Relaxed structures from a DFT study of Si3H8 adsorbed on Si-terminated CoSi2(111) precovered with 3.4 (EtCp) per nm²

They can include metastable forms and reference structures, such as a clean host or a free molecule. Learned potentials proposed many of the starting structures, and made any amorphous part.

A slab (C35Co48H53Si99), relaxed in rev-vdW-DF2 with the first 72 atoms held:
235
Lattice="13.1029 0 0 -6.5515 11.3475 0 0 0 32.5" pbc="T T F"
Si 4.368 0 6
Si 10.919 0 6
Si 1.092 1.891 6
Si 7.643 1.891 6
Si -2.184 3.783 6
Si 4.368 3.783 6
Si 1.092 5.674 6
Si 7.643 5.674 6
Si -2.184 7.565 6
Si 4.368 7.565 6
Si -5.46 9.456 6
Si 1.092 9.456 6
Co 2.184 0 6.772
Co 8.735 0 6.772
Co -1.092 1.891 6.772
Co 5.46 1.891 6.772
Co 2.184 3.783 6.772
Co 8.735 3.783 6.772
Co -1.092 5.674 6.772
Co 5.459 5.674 6.772
Co -4.368 7.565 6.772
Co 2.184 7.565 6.772
Co -1.092 9.456 6.772
Co 5.459 9.456 6.772
Si 0 0 7.544
Si 6.551 0 7.544
Si 3.276 1.891 7.544
Si 9.827 1.891 7.544
Si 0 3.783 7.544
Si 6.551 3.783 7.544
Si -3.276 5.674 7.544
Si 3.276 5.674 7.544
Si 0 7.565 7.544
Si 6.551 7.565 7.544
Si -3.276 9.456 7.544
Si 3.276 9.456 7.544
Si 2.184 0 9.088
Si 8.735 0 9.088
Si -1.092 1.891 9.088
Si 5.46 1.891 9.088
Si 2.184 3.783 9.088
Si 8.735 3.783 9.088
Si -1.092 5.674 9.088
Si 5.459 5.674 9.088
Si -4.368 7.565 9.088
Si 2.184 7.565 9.088
Si -1.092 9.456 9.088
Si 5.459 9.456 9.088
Co 0 0 9.861
Co 6.551 0 9.861
Co 3.276 1.891 9.861
Co 9.827 1.891 9.861
Co 0 3.783 9.861
Co 6.551 3.783 9.861
Co -3.276 5.674 9.861
Co 3.276 5.674 9.861
Co 0 7.565 9.861
Co 6.551 7.565 9.861
Co -3.276 9.456 9.861
Co 3.276 9.456 9.861
Si 4.368 0 10.633
Si 10.919 0 10.633
Si 1.092 1.891 10.633
Si 7.643 1.891 10.633
Si -2.184 3.783 10.633
Si 4.368 3.783 10.633
Si 1.092 5.674 10.633
Si 7.643 5.674 10.633
Si -2.184 7.565 10.633
Si 4.368 7.565 10.633
Si -5.46 9.456 10.633
Si 1.092 9.456 10.633
Si 6.538 0.004 12.18
Si 13.076 0.004 12.186
Si 3.281 1.918 12.177
Si 9.826 1.881 12.166
Si 0.007 3.791 12.171
Si 6.555 3.764 12.183
Si 3.279 5.671 12.178
Si 9.809 5.676 12.18
Si 0.021 7.581 12.171
Si 6.546 7.571 12.171
Si 3.293 9.43 12.186
Si -3.286 9.476 12.162
Co 4.354 0.017 12.95
Co 1.097 1.893 12.933
Co 10.914 3.775 12.922
Co -2.178 7.58 12.92
Co 7.631 9.465 12.941
Co 7.655 1.861 12.959
Co 4.386 3.807 12.977
Co 1.104 5.682 12.955
Co 7.609 5.672 12.97
Co 4.385 7.537 12.97
Co 1.119 9.488 12.95
Co 4.332 11.338 12.974
Si -4.363 7.577 13.626
Si -1.091 9.469 13.645
Si 2.174 0.012 13.707
Si -1.088 1.894 13.661
Si 5.459 1.901 13.69
Si 2.181 3.79 13.699
Si 8.739 3.775 13.655
Si -1.087 5.678 13.659
Si 2.185 7.562 13.701
Si 5.456 9.449 13.701
Si 8.736 0.004 13.807
Si 5.447 5.676 13.816
Si -2.153 3.776 15.221
Si -2.132 7.584 15.224
Si -5.44 9.487 15.248
Si 4.283 0.014 15.267
Si 10.864 0.025 15.291
Si 1.126 1.881 15.265
Si 7.686 1.861 15.267
Si 4.353 3.843 15.318
Si 1.05 5.673 15.321
Si 7.572 5.704 15.276
Si 4.363 7.518 15.293
Si 1.126 9.493 15.259
Co -1.066 1.904 15.934
Co 8.725 3.793 15.924
Co -1.134 5.672 15.947
Co -4.331 7.574 15.878
Co -1.052 9.454 15.91
Co 5.463 1.921 15.959
Co 2.172 3.758 15.97
Co 2.158 7.591 15.975
Co 5.444 9.451 15.986
Co -4.418 11.346 16.086
Co 8.722 0.036 16.313
Co 5.438 5.72 16.284
Si 6.414 0.006 16.549
Si 9.806 5.675 16.495
Si 13.039 0.004 16.58
Si 6.577 3.756 16.619
Si 3.283 9.406 16.625
Si 6.659 7.67 16.729
Si -3.21 9.414 16.702
Si 3.315 1.939 16.791
Si 9.906 2.021 16.761
Si 0.025 3.779 16.834
Si -0.006 7.585 16.843
Si 3.1 5.67 16.854
C -1.707 5.673 17.93
C 5.587 6.404 18.207
C -4.421 11.265 18.158
C 8.567 0.788 18.258
H 7.551 1.152 18.426
C 6.003 4.99 18.364
H -2.719 5.614 18.432
C -0.925 4.473 18.499
H 4.607 6.761 18.517
C -1.03 6.923 18.496
C -3.571 10.037 18.524
C 2.409 10.756 18.475
C 2.939 1.148 18.583
H 1.564 5.596 18.58
H -1.719 7.772 18.642
C 9.707 1.659 18.706
H -1.572 3.609 18.712
H 5.239 4.286 18.711
C 6.72 7.259 18.69
H 1.657 9.983 18.668
H -5.4 11.231 18.667
C 2.639 5.752 18.788
H 2.351 1.89 19.15
H 5.659 2.054 19.122
C 7.281 5.046 19.092
H -4.122 9.253 19.067
H -0.47 1.56 19.218
H 9.468 2.589 19.239
H 2.558 7.985 19.201
H 6.476 8.189 19.22
C -2.405 10.598 19.246
C 3.691 10.796 19.181
C 4.127 0.608 19.303
C 10.674 0.739 19.327
C 7.679 6.338 19.307
H 7.807 4.156 19.439
H 3.108 3.637 19.464
H -3.49 7.23 19.546
H 4.231 9.907 19.506
C 2.843 7 19.567
C 3.138 4.697 19.701
C -0.317 5.059 19.722
H -1.613 9.974 19.668
C -0.421 6.416 19.757
C 5.151 1.496 19.938
C 11.929 1.194 19.996
H 6.731 0.013 20.245
C 8.813 6.793 20.171
H 6.33 10.59 20.242
H 4.639 2.274 20.533
H 0.145 4.451 20.503
H 9.835 4.885 20.516
H 11.702 2.079 20.62
H 0.66 8.061 20.604
C 12.602 0.121 20.846
C 6.182 0.782 20.809
C 3.407 6.711 20.78
H 8.447 7.637 20.786
C 3.59 5.268 20.854
C -0.115 7.331 20.902
C 9.39 5.714 21.087
H -1.024 7.942 21.084
H 6.921 1.495 21.206
H 0.419 0.514 21.299
H 5.851 8.063 21.306
H -4.147 9.981 21.448
H 3.428 8.684 21.599
H 5.703 0.283 21.665
H 4.026 4.738 21.704
H 8.606 5.297 21.737
H -2.92 6.13 21.724
H 5.387 11.123 21.653
H 2.139 2.116 21.839
C 3.776 7.673 21.87
H 1.195 6.018 22.04
C 0.293 6.627 22.192
C 5.281 7.705 22.175
H 5.658 6.7 22.424
H -0.51 5.961 22.547
H 3.236 7.395 22.793
Si -4.061 10.425 22.872
Si 2.75 1.414 23.01
H 0.502 7.357 22.987
H 5.499 8.371 23.023
H 4.195 1.788 23.076
H -0.991 9.659 23.27
H -5.34 10.039 23.55
H -2.47 7.829 23.854
Si -2.287 9.31 23.925
H 2.088 1.908 24.255
H -2.209 9.71 25.363

A slab (C35Co48H53Si99), relaxed in rev-vdW-DF2 with the first 72 atoms held:
235
Lattice="13.1029 0 0 -6.5515 11.3475 0 0 0 32.5" pbc="T T F"
Si 4.368 0 6
Si 10.919 0 6
Si 1.092 1.891 6
Si 7.643 1.891 6
Si -2.184 3.783 6
Si 4.368 3.783 6
Si 1.092 5.674 6
Si 7.643 5.674 6
Si -2.184 7.565 6
Si 4.368 7.565 6
Si -5.46 9.456 6
Si 1.092 9.456 6
Co 2.184 0 6.772
Co 8.735 0 6.772
Co -1.092 1.891 6.772
Co 5.46 1.891 6.772
Co 2.184 3.783 6.772
Co 8.735 3.783 6.772
Co -1.092 5.674 6.772
Co 5.459 5.674 6.772
Co -4.368 7.565 6.772
Co 2.184 7.565 6.772
Co -1.092 9.456 6.772
Co 5.459 9.456 6.772
Si 0 0 7.544
Si 6.551 0 7.544
Si 3.276 1.891 7.544
Si 9.827 1.891 7.544
Si 0 3.783 7.544
Si 6.551 3.783 7.544
Si -3.276 5.674 7.544
Si 3.276 5.674 7.544
Si 0 7.565 7.544
Si 6.551 7.565 7.544
Si -3.276 9.456 7.544
Si 3.276 9.456 7.544
Si 2.184 0 9.088
Si 8.735 0 9.088
Si -1.092 1.891 9.088
Si 5.46 1.891 9.088
Si 2.184 3.783 9.088
Si 8.735 3.783 9.088
Si -1.092 5.674 9.088
Si 5.459 5.674 9.088
Si -4.368 7.565 9.088
Si 2.184 7.565 9.088
Si -1.092 9.456 9.088
Si 5.459 9.456 9.088
Co 0 0 9.861
Co 6.551 0 9.861
Co 3.276 1.891 9.861
Co 9.827 1.891 9.861
Co 0 3.783 9.861
Co 6.551 3.783 9.861
Co -3.276 5.674 9.861
Co 3.276 5.674 9.861
Co 0 7.565 9.861
Co 6.551 7.565 9.861
Co -3.276 9.456 9.861
Co 3.276 9.456 9.861
Si 4.368 0 10.633
Si 10.919 0 10.633
Si 1.092 1.891 10.633
Si 7.643 1.891 10.633
Si -2.184 3.783 10.633
Si 4.368 3.783 10.633
Si 1.092 5.674 10.633
Si 7.643 5.674 10.633
Si -2.184 7.565 10.633
Si 4.368 7.565 10.633
Si -5.46 9.456 10.633
Si 1.092 9.456 10.633
Si 6.537 0.004 12.18
Si 13.069 0.004 12.186
Si 3.279 1.918 12.177
Si 9.821 1.882 12.167
Si 0.001 3.792 12.17
Si 6.552 3.761 12.185
Si 3.275 5.67 12.178
Si 9.805 5.675 12.181
Si 0.017 7.583 12.172
Si 6.541 7.567 12.17
Si 3.289 9.431 12.186
Si -3.288 9.477 12.162
Co 4.355 0.018 12.946
Co 1.091 1.895 12.927
Co 10.908 3.776 12.923
Co -2.182 7.581 12.92
Co 7.625 9.463 12.934
Co 7.651 1.859 12.963
Co 4.383 3.806 12.978
Co 1.099 5.682 12.954
Co 7.604 5.669 12.971
Co 4.381 7.536 12.972
Co 1.115 9.489 12.953
Co 4.326 11.339 12.979
Si -4.369 7.576 13.62
Si 2.171 0.012 13.692
Si -1.092 1.896 13.664
Si 5.454 1.9 13.701
Si 2.176 3.79 13.693
Si 8.733 3.773 13.661
Si -1.092 5.678 13.66
Si 2.18 7.562 13.7
Si 5.452 9.448 13.696
Si -1.095 9.47 13.65
Si 8.73 0.004 13.814
Si 5.441 5.675 13.818
Si -2.163 3.773 15.222
Si -2.141 7.585 15.225
Si -5.45 9.479 15.237
Si 4.279 0.017 15.263
Si 10.85 0.029 15.297
Si 1.113 1.887 15.255
Si 7.674 1.855 15.276
Si 4.346 3.84 15.32
Si 1.038 5.675 15.317
Si 7.56 5.695 15.279
Si 4.355 7.517 15.295
Si 1.111 9.499 15.265
Co -1.074 1.903 15.939
Co 8.715 3.786 15.933
Co -1.146 5.671 15.949
Co -4.343 7.564 15.87
Co -1.067 9.459 15.918
Co 5.451 1.919 15.975
Co 2.161 3.76 15.962
Co 2.147 7.593 15.97
Co 5.434 9.453 15.978
Co -4.429 11.345 16.052
Co 8.713 0.036 16.335
Co 5.427 5.716 16.29
Si 9.795 5.669 16.497
Si 6.401 0.006 16.578
Si 13.042 0.001 16.569
Si 6.568 3.752 16.632
Si 3.274 9.406 16.622
Si 6.647 7.671 16.726
Si -3.233 9.412 16.687
Si 3.295 1.934 16.782
Si 9.898 2.021 16.775
Si 0.015 3.783 16.841
Si 3.089 5.671 16.844
Si -0.019 7.588 16.837
C -1.719 5.678 17.931
C -4.534 11.262 18.116
C 5.557 6.405 18.212
C 8.59 0.775 18.291
C 5.983 4.997 18.376
H -2.732 5.618 18.434
H 7.574 1.133 18.481
C -0.931 4.487 18.513
H 1.533 5.579 18.547
H 4.575 6.756 18.52
C -1.049 6.935 18.487
C -3.697 10.028 18.494
C 2.442 10.742 18.488
C 2.826 1.139 18.556
H -1.741 7.784 18.618
H -5.514 11.23 18.627
C 9.737 1.645 18.726
H -1.573 3.62 18.732
H 5.225 4.286 18.72
C 6.686 7.272 18.686
H 1.695 9.969 18.699
C 2.604 5.74 18.77
H -4.271 9.234 18.993
H 2.227 1.897 19.091
C 7.261 5.065 19.103
H -0.423 1.542 19.179
H 5.491 2.063 19.21
H 2.505 7.971 19.189
H 6.433 8.2 19.214
C 3.741 10.78 19.166
C 3.978 0.589 19.323
C 10.722 0.723 19.316
H 9.507 2.571 19.27
C 7.651 6.36 19.308
C -2.564 10.579 19.271
H 3.082 3.626 19.44
H 7.795 4.18 19.452
H -3.516 7.252 19.527
H 4.286 9.889 19.479
C 2.791 6.986 19.555
C 3.098 4.684 19.684
C -0.334 5.089 19.736
H -1.792 9.95 19.719
C -0.446 6.446 19.757
C 11.985 1.187 19.969
C 4.982 1.468 19.997
C 8.788 6.828 20.161
H 6.38 10.584 20.271
H 0.026 11.342 20.254
H 0.125 4.491 20.527
H 9.807 4.921 20.526
H 11.759 2.084 20.574
H 4.451 2.21 20.622
H 0.628 8.102 20.59
C 12.672 0.141 20.846
C 6.015 0.733 20.846
C 3.531 5.253 20.845
C 3.338 6.696 20.775
H 8.428 7.682 20.767
C -0.157 7.384 20.889
H -1.065 8.003 21.042
C 9.365 5.759 21.088
H 0.501 0.539 21.274
H 6.741 1.444 21.268
H 5.752 8.09 21.295
H 3.32 8.665 21.591
H 5.536 0.197 21.68
H 3.96 4.724 21.699
H 8.581 5.351 21.745
H -2.941 6.18 21.718
H 2.67 11.243 21.743
H 5.467 11.174 21.674
C 3.688 7.662 21.866
H 1.121 6.091 22.088
C 0.22 6.709 22.205
C 5.191 7.728 22.169
H -1.723 3.34 22.365
H 5.589 6.735 22.428
H -0.593 6.057 22.558
H 3.154 7.376 22.791
H 7.801 2.987 22.925
H 0.416 7.459 22.986
H 5.394 8.408 23.011
Si 8.901 0.002 23.198
H 1.075 10.62 23.474
Si 8.752 2.26 23.827
Si 10.848 3.309 23.761
H 3.447 10.695 23.976
H -2.343 4.715 24.259
H -1.288 2.559 24.618
H 8.215 2.356 25.221

A slab (C35Co48H53Si99), relaxed in rev-vdW-DF2 with the first 72 atoms held:
235
Lattice="13.1029 0 0 -6.5515 11.3475 0 0 0 32.5" pbc="T T F"
Si 4.368 0 6
Si 10.919 0 6
Si 1.092 1.891 6
Si 7.643 1.891 6
Si -2.184 3.783 6
Si 4.368 3.783 6
Si 1.092 5.674 6
Si 7.643 5.674 6
Si -2.184 7.565 6
Si 4.368 7.565 6
Si -5.46 9.456 6
Si 1.092 9.456 6
Co 2.184 0 6.772
Co 8.735 0 6.772
Co -1.092 1.891 6.772
Co 5.46 1.891 6.772
Co 2.184 3.783 6.772
Co 8.735 3.783 6.772
Co -1.092 5.674 6.772
Co 5.459 5.674 6.772
Co -4.368 7.565 6.772
Co 2.184 7.565 6.772
Co -1.092 9.456 6.772
Co 5.459 9.456 6.772
Si 0 0 7.544
Si 6.551 0 7.544
Si 3.276 1.891 7.544
Si 9.827 1.891 7.544
Si 0 3.783 7.544
Si 6.551 3.783 7.544
Si -3.276 5.674 7.544
Si 3.276 5.674 7.544
Si 0 7.565 7.544
Si 6.551 7.565 7.544
Si -3.276 9.456 7.544
Si 3.276 9.456 7.544
Si 2.184 0 9.088
Si 8.735 0 9.088
Si -1.092 1.891 9.088
Si 5.46 1.891 9.088
Si 2.184 3.783 9.088
Si 8.735 3.783 9.088
Si -1.092 5.674 9.088
Si 5.459 5.674 9.088
Si -4.368 7.565 9.088
Si 2.184 7.565 9.088
Si -1.092 9.456 9.088
Si 5.459 9.456 9.088
Co 0 0 9.861
Co 6.551 0 9.861
Co 3.276 1.891 9.861
Co 9.827 1.891 9.861
Co 0 3.783 9.861
Co 6.551 3.783 9.861
Co -3.276 5.674 9.861
Co 3.276 5.674 9.861
Co 0 7.565 9.861
Co 6.551 7.565 9.861
Co -3.276 9.456 9.861
Co 3.276 9.456 9.861
Si 4.368 0 10.633
Si 10.919 0 10.633
Si 1.092 1.891 10.633
Si 7.643 1.891 10.633
Si -2.184 3.783 10.633
Si 4.368 3.783 10.633
Si 1.092 5.674 10.633
Si 7.643 5.674 10.633
Si -2.184 7.565 10.633
Si 4.368 7.565 10.633
Si -5.46 9.456 10.633
Si 1.092 9.456 10.633
Si 6.541 0.004 12.179
Si 13.075 0.003 12.186
Si 3.284 1.918 12.177
Si 9.826 1.881 12.166
Si 0.006 3.792 12.169
Si 6.556 3.761 12.184
Si 3.28 5.67 12.178
Si 9.809 5.676 12.181
Si 0.021 7.583 12.172
Si 6.545 7.568 12.17
Si 3.294 9.429 12.186
Si -3.285 9.477 12.162
Co 4.359 0.018 12.947
Co 1.096 1.894 12.928
Co 10.913 3.776 12.921
Co -2.178 7.581 12.92
Co 7.63 9.464 12.937
Co 7.656 1.859 12.963
Co 4.388 3.806 12.978
Co 1.104 5.682 12.954
Co 7.608 5.67 12.972
Co 4.386 7.536 12.973
Co 1.12 9.49 12.954
Co 4.331 11.338 12.977
Si -4.364 7.577 13.622
Si 2.177 0.011 13.696
Si -1.088 1.895 13.659
Si 5.46 1.9 13.698
Si 2.181 3.79 13.694
Si 8.738 3.774 13.658
Si -1.087 5.679 13.657
Si 2.185 7.562 13.699
Si 5.457 9.448 13.7
Si -1.091 9.47 13.65
Si 8.736 0.004 13.815
Si 5.447 5.675 13.819
Si -2.152 3.775 15.22
Si -2.132 7.585 15.225
Si -5.439 9.482 15.242
Si 4.29 0.016 15.265
Si 10.861 0.026 15.296
Si 1.127 1.886 15.258
Si 7.686 1.855 15.274
Si 4.358 3.838 15.319
Si 1.049 5.673 15.318
Si 7.569 5.697 15.279
Si 4.364 7.516 15.297
Si 1.122 9.5 15.267
Co -1.062 1.903 15.931
Co 8.726 3.789 15.928
Co -1.135 5.672 15.945
Co -4.333 7.567 15.872
Co -1.057 9.457 15.918
Co 5.466 1.919 15.971
Co 2.175 3.758 15.964
Co 2.156 7.594 15.969
Co 5.445 9.45 15.984
Co 2.136 0.001 16.06
Co 8.726 0.037 16.337
Co 5.437 5.715 16.293
Si 9.806 5.671 16.495
Si 6.413 0.004 16.577
Si 13.05 0.002 16.568
Si 6.58 3.753 16.629
Si 3.285 9.406 16.624
Si 6.658 7.668 16.732
Si -3.221 9.413 16.692
Si 3.314 1.934 16.79
Si 9.912 2.022 16.763
Si 0.027 3.782 16.832
Si 3.102 5.672 16.843
Si -0.009 7.586 16.839
C -1.703 5.675 17.926
C -4.485 11.275 18.126
C 5.572 6.398 18.219
C 8.602 0.802 18.29
C 5.993 4.988 18.378
H -2.717 5.614 18.426
H 7.588 1.173 18.462
C -0.919 4.479 18.502
H 1.543 5.582 18.541
H 4.591 6.752 18.531
C -1.033 6.928 18.492
C -3.659 10.034 18.503
C 2.442 10.772 18.51
C 2.882 1.146 18.571
H -1.724 7.776 18.629
H -5.467 11.251 18.63
C 9.756 1.67 18.713
H -1.565 3.614 18.715
H 5.234 4.278 18.722
C 6.706 7.26 18.692
H 1.692 10 18.712
C 2.612 5.757 18.764
H -4.236 9.247 19.01
H 2.292 1.9 19.12
C 7.275 5.05 19.101
H 2.488 7.992 19.149
H -0.417 1.568 19.161
H 5.566 2.046 19.214
H 9.53 2.605 19.242
H 6.46 8.188 19.223
C 3.737 10.808 19.192
C 4.039 0.585 19.326
C 10.732 0.749 19.322
C 7.669 6.343 19.308
C -2.514 10.575 19.27
H 7.805 4.162 19.448
H 3.099 3.655 19.474
C 2.781 7.017 19.533
H -3.502 7.245 19.525
H 4.277 9.916 19.512
C 3.107 4.719 19.699
C -0.324 5.07 19.729
H -1.745 9.939 19.713
C -0.434 6.427 19.761
C 12.005 1.207 19.96
C 5.054 1.452 20
C 8.812 6.804 20.159
H 6.403 10.602 20.216
H 0.072 11.297 20.246
H 0.13 4.465 20.518
H 9.843 4.895 20.485
H 11.793 2.101 20.576
H 4.533 2.199 20.629
H 0.623 8.078 20.628
C 12.706 0.149 20.81
C 6.084 0.702 20.841
C 3.318 6.75 20.762
H 8.45 7.644 20.783
C 3.52 5.31 20.856
C -0.158 7.348 20.909
C 9.404 5.723 21.063
H -1.072 7.955 21.068
H 0.542 0.54 21.228
H 6.834 1.396 21.249
H 5.687 8.24 21.239
H 9.378 1.876 21.645
H 3.245 8.722 21.581
H 5.514 11.171 21.644
H 5.606 0.179 21.684
H 3.934 4.796 21.725
H 8.627 5.302 21.72
H -2.9 6.135 21.694
C 3.651 7.731 21.845
H 6.329 3.864 22.061
H 1.132 6.052 22.092
C 5.158 7.845 22.118
C 0.219 6.651 22.214
H 5.596 6.863 22.351
H -0.585 5.974 22.544
H 3.146 7.425 22.779
H 0.394 7.385 23.013
H 5.358 8.518 22.966
Si 9.726 2.047 23.087
H 10.504 3.314 23.242
H 10.588 0.902 23.511
Si 6.416 3.909 23.553
H 7.033 5.214 23.941
H 5.029 3.857 24.109
H 7.01 0.85 24.201
Si 7.746 2.146 24.338
H 8.052 2.352 25.788
